Calculated properties

| compound | case | method | remark | result |
|---|---|---|---|---|
| Si dangling bond (backed by two O and one Si) with added S near the interface of SiO2 on Si(001) (model 2) | in the amorphous SiO2, 0.9 Å away from interface 1 | HSE06 | one site in one model; a nearby site is lower; a lower state of another sort isn't counted; the site was built around H, so may be tight; a lower structure may be missing; the passivant also bonds to other atoms; includes a wider rearrangement of the stack; its rebonding leaves an atom further out short of a bond; not checked against measurements | binding energy (positive if bound) relative to a free S atom (charge 0 before and after) 3.84 eV |
| Si on Ga's site with added H near the interface of Al2SiO5 on GaN(0001) | 3.5 Å deep in GaN, interface 1, Ga-face (0001) GaN/Al2SiO5 | r²SCAN | one site in one model; a metastable level in HSE06; the passivant doesn't stay bonded at the defect; the same calculation in HSE06 missed its lab check | transition level above valence band of GaN (+1/0) 0.79 eV |
| O_i in a-In-Ga-Zn-O (In:Ga:Zn = 2:1:3) | charge 0, as a peroxide ion, with O bonded to Zn at 2.01 Å, Ga at 2.13 Å, Zn at 2.39 Å, and O bonded to Zn at 1.98 Å, Zn at 2.09 Å, In at 2.50 Å | r²SCAN | a learned potential made the glass | O-O bond length 1.481 Å; highest harmonic wavenumber of the defect's atoms, with the host held 858 cm-1; mean Bader charge of that O -0.69 e |
| slab of AlN(10-10) with one NH2 adsorbed at each top-layer Al site and one H at each top-layer N site | etch step *Al + *NH2 + HI(g) → *Al-I + NH3(g) (HI turning NH2 into NH3), 0.93 nm² surface cell | HSE06-D3(BJ)//r2SCAN+rVV10 | - | calculated gap of the thin slab with its surface states (before the step) 4.92 eV; highest occupied level of the slab (before the step, relative to vacuum) -5.92 eV; lowest unoccupied level of the slab (before the step, relative to vacuum) -1.00 eV; calculated gap of the thin slab with its surface states (after the step, with any gaseous product gone) 4.77 eV; highest occupied level of the slab (after the step, with any gaseous product gone, relative to vacuum) -6.35 eV; lowest unoccupied level of the slab (after the step, with any gaseous product gone, relative to vacuum) -1.58 eV |
| Au_6 cluster on 1L-MoTe2 | lowest-energy structure found, unreacted with the surface | rev-vdW-DF2 | the same calculation in r2SCAN+rVV10 missed its lab check; the flat form isn't level | binding energy per atom against isolated adatoms (positive if bound) 1.07 eV; energy per atom relative to the bulk metal 1.03 eV; binding energy per atom against free atoms (positive if bound) 2.34 eV; energy to split into adsorbed clusters of 4 and 2 atoms 1.50 eV; energy to split into adsorbed clusters of 3 and 3 atoms 2.16 eV |
| rearranged amorphous Al2O3 with OH, then modified by adding 5.4 HF per nm² | recoil ejection of H2O from the surface, non-covalently held H2O, kicked as one body along the outward surface normal, O depth 0.96 Å from the topmost atom, 1.11 nm² cell, 0 K | r2SCAN+rVV10 on r2SCAN geometries | not checked against measurements; a learned potential made the glass | frozen-atom removal energy (to take neutral H2O far away with every atom frozen) 1.33 eV |
| the aqueous oxidation of the Ge-Si bond of GeH2(OH)-SiH3 (a cluster model of SiGe) by H2O2 with HCl | 3 further explicit waters, etchant at 1 mol/L, its parts already together, multistep oxidation | LC-ωPBE-D3(BJ)/SMD//B3LYP-D4 | this method missed its lab check; ωB97M-V's barriers for Ge and SiGe are far above those from measured etch rates | Gibbs energy barrier at 25 °C (largest rise from the reactants or any minimum reached first) 123.2 kJ/mol; log10 of the Eyring rate per bond in s⁻¹ (25 °C, 1 mol/L of preassociated etchant) -8.8 |
| CH3C(O)2CHC(CH3)O* + O* → CH3C(O)2CHC(CH2)O* + OH* on Rh(100) | - | optB88-vdW//rev-vdW-DF2 | not checked against measurements | reaction energy (each species adsorbed separately) -0.55 eV |
| aqueous Ga-N scission with H2SO4 as the etching species (Ga(OH)2(H2O)-NHGa(OH)2(H2O) cluster for GaN) | 3 additional explicit water molecules, 1 M preassociated etchant, incoming ligand binds to the metal first | ωB97M-V/SMD//B3LYP-D4 | this method missed its lab check; the metal has fewer neighbors than in many solids, so may react far more easily than its film; the metal may hold too few waters; ωB97M-V's barriers on metals are below measured ones; forms with a further bridge, which can be much lower, were left out | gas-phase electronic part of the Gibbs energy barrier at 25 °C 29.8 kJ/mol; continuum solvation part of the Gibbs energy barrier at 25 °C 66.2 kJ/mol; zero-point part of the Gibbs energy barrier at 25 °C -11.4 kJ/mol; thermal enthalpy part of the Gibbs energy barrier at 25 °C 2.5 kJ/mol; entropic (-TΔS) part of the Gibbs energy barrier at 25 °C -6.8 kJ/mol |
| gas-phase reaction MoH2Cp2 + C6H5OH → MoH2(OC6H5)Cp + CpH | second reactant: a molecular model of a phenolic hydroxyl; surface modeled: an oxidised carbon mask, or a resist | ωB97M-V//ωB97X-D3(BJ) | - | Eckart tunneling factor at the highest transition state (100 °C) 3.1; Eckart tunneling factor at the highest transition state (200 °C) 2; Eckart tunneling factor at the highest transition state (300 °C) 1.6; Eckart tunneling factor at the highest transition state (400 °C) 1.4 |
| a shorted capacitor of polar (Pca21) Hf0.5Zr0.5O2 (001) between W(110) electrodes | 8 cation planes thick, ordered alloy, bcc W strained to fit the film, abrupt single-domain model, polarization counted from cubic fluorite, with Ta in place of the metal of the electrode's first plane at its top interface, polarized away from the top interface | TASK on r2SCAN+rVV10 geometries | the same calculation in HSE06 missed its lab check | electron barrier (interface that the polarization points away from) 1.65 eV; electron barrier (interface that the polarization points toward) 2.39 eV; hole barrier (interface that the polarization points away from) 3.71 eV; hole barrier (interface that the polarization points toward) 2.96 eV |
| antiferrodistortive strontium titanium trioxide | substitutional Cr on the Ti site, charge +1, spin 1/2, about C1 symmetry, nucleus: O with 1 Cr at 1.76 Å, 1 Ti at 2.26 Å and 3 Sr at 2.60 to 2.80 Å, 1.76 Å from the atom with the most spin | PBEsol on HSE06 geometries | some of the distortion may be the host's own | isotropic ¹⁷O hyperfine coupling a 2.42 MHz; axial ¹⁷O hyperfine coupling b (A∥ = a + 2b) -2.72 MHz; quadrupole coupling eQVzz/h of ¹⁷O -2.23 MHz; net spin on the atom (in its Voronoi cell) -0.048 electrons |
| reaction MoO2(OH)-OMoO2OH + CH3COOH (aq, Mo-O cleavage, MoO3 cluster model) | extra explicit waters: 3, etchant: 1 M, path: new group binds to the metal first | ωB97M-V/C-PCM//B3LYP-D4 | this method missed its lab check; includes the metal's uptake of water; the metal may hold too few waters; forms with a further bridge, which can be much lower, were left out | Gibbs energy of the reactant complex relative to the separated reactants (25 °C) -10.8 kJ/mol; Gibbs energy of the second transition state relative to the separated reactants (Mo-O forms, 25 °C) -4.6 kJ/mol; Gibbs energy of the second intermediate relative to the separated reactants (with the bond whole and a new group other than water on the metal, 25 °C) -32.3 kJ/mol |
| gallium zinc oxide (amorphous, 2 Ga per 1 Zn) | O atom (bonded to 2 Ga and 2 Zn; 3.07 Å from the defect) at an O vacancy (charge 0; the missing O was bonded to 2 Ga and 1 Zn; nearest metals Zn at 1.3 Å, Ga at 1.6 Å, Ga at 2.8 Å, Ga at 3.2 Å and Ga at 3.5 Å) | r²SCAN | such values missed their lab check; a learned potential made the glass; includes a lasting rearrangement of the glass | quadrupole coupling C_Q of ¹⁷O -3.89 MHz; field-gradient asymmetry η 0.69 |
| first transition state in the aqueous oxidation of the Si-Si bond of Si(OH)3-Si(SiH3)(GeH3)2 (a cluster model of SiGe) by H2O2 | 3 further explicit waters, etchant at 1 mol/L, multistep oxidation; at this point: Si-O forms and H transfer | ωB97M-V/SMD//B3LYP-D4 | - | Si-Si Wiberg bond order (bond to the leaving group) 0.83; intrinsic atomic orbital charge on the central Si 1.56 e; intrinsic atomic orbital charge on the leaving Si -0.19 e; Si-O Wiberg bond order (forming bond) 0.35 |
| pristine amorphous InGaZnO4 | band of the rock of CH3 bonded to two Zn (the higher in wavenumber of 2 such; one mode per cell) at the reacting site after the step AlMe2* → AlMe* + Me* (earlier: AlMe3 monomer dissociates at its bond to Me), cell area 1.2 nm² | GGA-PBEsol | such values missed their lab check in r2SCAN+rVV10; one small patch, and a learned potential made the glass; the product may have lower forms | harmonic wavenumber 670 cm-1 |